{"formula": "Ge", "sg": "P63/mmc", "case": "γ-line for a rigid shift of 1/3[-1-123] on the (11-22) plane, d = 1.28 Å between the atomic planes on either side of the cut", "xc": "DFT-r2SCAN", "remark": "not checked against measurements", "unstable stacking fault energy (relaxed only along the normal) [mJ/m²]": 1958, "fraction of the slip at the energy's maximum (relaxed only along the normal)": 0.75, "greatest restoring stress (relaxed only along the normal) [GPa]": 20.53}
{"formula": "gas-phase dissociative ionization e⁻ + Mo(NtBu)2(OH)2 → Mo(NtBu)2(OH)⁺ + OH + 2 e⁻", "xc": "PBE0-D3(BJ)//ωB97X-D3(BJ)", "remark": "not checked against measurements", "thermochemical threshold energy at 0 K [eV]": 11.24}
{"formula": "substrate-free HfO2 film with a thickness of 5 cation layers, cut parallel to the (111) plane of the polar Pca21 crystal", "case": "slab at -3% equibiaxial strain, polar axis along [001], coverage of 1 OH⁻ (positive face) and 1 H⁺ (negative face) per 42 Å²", "xc": "r2SCAN+rVV10", "remark": "not checked against measurements", "polar displacement in the film's middle as a share of the bulk's (along the bulk's direction) [%]": 100, "polar displacement of the cations relative to the anions in the film's middle (in-plane magnitude) [Å]": 0.238, "polar displacement of the cations relative to the anions in the film's middle (toward the positive face) [Å]": 0.194}
{"formula": "gaseous AsCl3⁺", "case": "doublet, cation of: arsenic trichloride", "xc": "ωB97X-D3(BJ)", "zero-point energy [eV]": 0.120}